Computed values

Formula	Space group	System	Theory	Remark	Result
AlInGaBAs4	Pm	-	DFT (PBEsol)	-	GH 42.87 GPa; isotropic Young's modulus in the Voigt–Reuss–Hill (VRH) scheme 108.2 GPa; highest Γ-point phonon frequency of the simulation cell 570.7 cm⁻¹; ΔH_mix relative to In2GaBAs4 (Pmm2) and Al2GaBAs4 (Pmm2) 2.856 meV/atom; Poisson's ratio (Voigt–Reuss–Hill average) 0.262; Vickers hardness (empirical model) 6.473 GPa
Ge5S3Se2	R-3m	-	PET-MAD-S 1.6 (machine-learned potential)	-	softest optical mode frequency at q = 0 (negative if unstable) -131.5 cm⁻¹
TiRhNiCu	Pmmm	same cell size and shape as HfRhNiCu	hybrid DFT (HSE06)	-	DOS near EF (about ±0.2 eV) 0.258 states/eV per atom; largest local spin magnetic moment μ_spin 0.087 μB
Ti2MoCu	P4/mmm	-	PET-OMat-S (machine-learned potential)	-	K0 139 GPa
In4P3As	P3m1	+2.4% uniaxial deformation along [0001], cell otherwise fixed	DFT (PBEsol)	-	softest optical mode frequency at q = 0 (negative if unstable) 39.44 cm⁻¹
NiSi	Pmmn	shear strain of +3.38% between the [001] and [010] directions	DFT (r2SCAN)	-	DOS near EF (about ±0.2 eV) 0.260 states/eV per atom; average electron speed at the Fermi level 5.983 10⁵ m/s; energy difference ΔE with respect to the unstrained lattice 5.571 meV/atom; shearing stress 4.665 GPa
LiHfPtIn	F-43m	-	DFT (PBEsol)	-	single-crystal elastic constant C44 105.1 GPa; Poisson's ratio (Voigt–Reuss–Hill average) 0.277; longitudinal acoustic velocity (polycrystalline average) 4.368 km/s; polycrystalline shear wave velocity 2.427 km/s; θD^el 315.0 K
BaBi2O4	R-3m	-	SevenNet-0+D3(BJ) (machine-learned potential)	-	cell volume per atom 20.7 A^3/atom
Sb2TlO4F	C2/m	-	SevenNet-0 (machine-learned potential)	-	cell volume per atom 14.8 A^3/atom
TaNb5S6	P-31m	-	DFT (r2SCAN)	-	density ρ 7.458 g cm⁻³; average nearest-neighbor distance 2.517 Å; a-axis lattice constant 5.696 Å; c lattice constant 6.640 Å; mean nearest-neighbour (NN) distance of niobium for a coordination number of 6 2.524 Å; mean nearest-neighbour (NN) distance of tantalum for a coordination number of 6 2.511 Å
Hg4Br3Cl3I2	Fmm2	-	HLE17	doubtful	direction-averaged hole mass mh (harmonic mean) 1.872 m_e
NbTiSi2	Pmn2_1	-	hybrid DFT (HSE06)	-	calculated band gap 0.00 eV